Calculated properties

When CrPtPdNi [#10] (ε_biax = -1.6% in the (010) plane) is calculated with GGA-PBEsol, the longest Pt–X distance (X = first-shell neighbor) is 2.732 Å and the strain perpendicular to the (010) plane is 1.576 %. We ran SCAN on NbPd [#10] and found that its average volume per atom is 15.9 Å³ per atom. We ran r²SCAN on Li8Sn [#139] and found that its electronic DOS in a window of about ±0.2 eV centered on the Fermi energy is 0.331 states/eV per atom. We ran GGA-PBEsol on ScTi3Bi2P2 [#156] (P3m1 ordering, 26% unlike pairs) and found that its average volume per atom is 19.1 Å³ per atom. When SrZnAsH [#166] is calculated with AM05 (remark: doubtful: it includes the strain energy of another functional's geometry), the enthalpy of formation is -0.70 eV/atom. When Zr2BC [#63] is calculated with GGA-PBEsol (remark: without LO-TO splitting), the highest Γ-point phonon frequency is 664 cm⁻¹. When RuCo3Ni3 [#160] (ε_biax = +1.5% in the (0001) plane) is calculated with PET-OMat-S (machine-learned potential), the average volume per atom is 11.7 Å³ per atom. We ran GGA-PBEsol on Zr4CuIn3 [#123] and found that its enthalpy of formation is -0.33 eV/atom.